At the r2SCAN level, interstitial O at the Σ5 (310)[001] symmetric tilt grain boundary in fluorite CoSi2 (1.12 solutes per nm² of boundary) (remark: not checked against measurements; a lower structure may exist) shows a segregation energy from the same sort of site in bulk CoSi2 (negative if bound) at the most stable site of -1.50 eV.